Calculated properties

| crystal | space group | system | functional | remark | result |
|---|---|---|---|---|---|
| hexagonal titanium (Ti) | P6₃/mmc | deformation-type intrinsic stacking fault (I2) on (0001), in a short supercell | PBEsol on r2SCAN geometries | the same calculation in r2SCAN missed its lab check on alloys | fault energy per unit area 326 mJ/m² |
| GaN | P63mc | I2 stacking fault on (0001) | r2SCAN with an RPA correction | the same calculation in r2SCAN missed its lab check | fault energy per unit area 65.9 mJ/m² |
| intrinsic stacking fault parallel to (111) in randomly alloyed cubic (zinc-blende) CdTe₀.₆₆₇Se₀.₃₃₃ | - | without segregation | HSE06 on r2SCAN geometries | the same calculation in r2SCAN missed its lab check | stacking fault energy 6.2 mJ/m² |
| cubic copper (Cu) | Fm3̄m | (111) nanotwin three interplanar spacings thick, both faces together | r2SCAN meta-GGA | not checked against measurements | fault energy per unit area 48.5 mJ/m²; unrelaxed fault energy 48.9 mJ/m² |
| cubic carbon (C) | Fd3̄m | coherent twin interface on the (111) plane, under 3% compressive strain along the plane's normal, counting the work against that constant stress | LDA on r2SCAN geometries | not checked against measurements | fault energy per unit area 233 mJ/m² |
| intrinsic stacking fault parallel to (111) in randomly alloyed cubic (zinc-blende) Ga₀.₇₅Al₀.₂₅P | - | without segregation | HSE06 on r2SCAN geometries | the same calculation in r2SCAN missed its lab check | stacking fault energy 34.1 mJ/m² |
| cubic scandium trialuminide (Al₃Sc) | Pm3̄m | (111) SISF, with a shift of 1/3[-1-12], under 2% compressive biaxial strain in the plane | r2SCAN meta-GGA | this method missed its lab check | fault energy per unit area 279 mJ/m² |
| hexagonal zinc monoxide (ZnO) | P6₃mc | inversion boundary (IDB* model) with (101̄0) boundary plane, under 3% compressive strain along the plane's normal, counting the work against that constant stress | LDA on r2SCAN geometries | not checked against measurements | fault energy per unit area 231 mJ/m² |